DFT results

[transition-state theory on r2SCAN+rVV10 (no better than guessing on published processes)] bare Mo(110) as against amorphous SiO2 with 4.1 × 10¹⁴ OH/cm², initial uptake of Mo(C6H6)2 after the inhibitor bis(dimethylamino)dimethylsilane (100 Pa; a layer with a one-molecule gap in each cell wherever it stays), precursor partial pressure 10 Pa (remark: this method missed its lab check on sticking probabilities; first steps on ideal surfaces, not a film's selectivity; one patch of a glass that a learned potential made; the slab has a lower form; this approach missed its lab check on selectivity; uptake on Mo(110) may be too high; uptake on SiO2 is rough): decadic logarithm of the uptake rate ratio r(Mo(110))/r(SiO2) at 150 °C = 19.6, decadic logarithm of the uptake rate ratio r(Mo(110))/r(SiO2) at 250 °C = 16.8